Computed values

With r²SCAN+rVV10 with HSE06 band edges, we obtain for a Se-site vacancy (V_Se) in Se2S in C2, #5 (remark: From another starting structure this defect rearranged the whole cell, so a lower form exists, its energies are upper limits, and its levels may be wrong) a number of unpaired electrons per defect of charge +1 of 1, a number of unpaired electrons per defect of charge 0 of 0.00, a number of unpaired electrons per defect of charge -1 of 1 and a number of unpaired electrons per defect of charge -2 of 0.00.
With r²SCAN with HSE06 band edges, we obtain for interstitial N in MgCN2 in P63/mmc a number of unpaired electrons per defect of charge +1 of 0.00, a number of unpaired electrons per defect of charge 0 of 1, a number of unpaired electrons per defect of charge -1 of 0.00, a number of unpaired electrons per defect of charge -2 of 1 and a number of unpaired electrons per defect of charge -3 of 0.00.
With r²SCAN with HSE06 band edges, we obtain for Co in an interstitial position (Co_i) in monoclinic zirconium dioxide in P21/c, #14 a number of unpaired electrons per defect of charge +4 of 3, a number of unpaired electrons per defect of charge +3 of 2, a number of unpaired electrons per defect of charge +2 of 1, a number of unpaired electrons per defect of charge 0 of 1 and a number of unpaired electrons per defect of charge -1 of 0.00.
With r²SCAN with HSE06 band edges, we obtain for an O-site vacancy (V_O) in SrCa3O4 in Pm-3m, #221 (site 3d at 0.5 0 0) (remark: further charges may be stable) a number of unpaired electrons per defect of charge +2 of 0.00, a number of unpaired electrons per defect of charge +1 of 1 and a number of unpaired electrons per defect of charge 0 of 0.00.